polar orthorhombic (Pca21) ZrO2 with Lu on 6.25% of the cation sites and compensating vacancies on 1.56% of the O sites, (111) film at +2% biaxial strain, one quasi-random Zr30Lu2O63 cell, lowest unconstrained path found for polarization reversal in 32 formula units | DFT-PBEsol (remark: not checked against measurements) | polarisation switching barrier: 11.6 meV per formula unit
indium(III) phosphide (F-43m), ordered C-for-P substitution (1 per 8 P sites), neutral In8P7C supercell, space group F-43m, (111)[11-2] shear, all other stress components relaxed | DFT-r2SCAN | ΔV/V0 at shear strain γ = 38.5%: -5.3 %
interstitial O near the interface of SiO2 on the polar faces of 4H-SiC, 0.3 Å into the 4H-SiC from interface 1, the Si face, (0001), of 4H-SiC against SiO2, bonded to 1 C + 1 Si at charge 0, bonded to 4 Si at charge -2 | DFT-HSE06 (remark: one site in one model; its depth differs with its charge) | total spin magnetic moment (q = -1): 1 μ_B | length of the shortest bond formed by the O atom, with Si, charge state -1: 1.755 Å | intrinsic atomic orbital charge, O atom, q = -1: -0.78 e | highest Hirshfeld atomic spin density, on C, q = -1: 0.33 μ_B
cation-codoped polar orthorhombic HfO2 containing Y (6.25% of cation sites) and V (6.25% of cation sites), stress-free, one Hf28Y2V2O64 SQS, monodomain, 1 = long axis, 3 = polarization direction with fluorite as the nonpolar reference | DFT (LDA) (remark: not checked against measurements) | stiffness matrix element C44: 80 GPa | stiffness matrix element C55: 67 GPa | stiffness matrix element C66: 110 GPa